First-principles data

According to HSE06, BaGe(AsO$_{4}$)$_{2}$ [C2/m] has a ΔH$_{f}$ of -1.79 eV/atom. According to r2SCAN, Zr8C4O [P-4m2] has a ΔH$_{f}$ of -1.07 eV/atom. At the r2SCAN level, Nb$_{2}$GeN [P6$_{3}$/mmc] shows a ΔH$_{f}$ of -0.75 eV/atom. At the r²SCAN+rVV10 level, MoIn$_{15}$As$_{16}$ [Fmm2] shows a ΔH$_{f}$ of -0.28 eV/atom.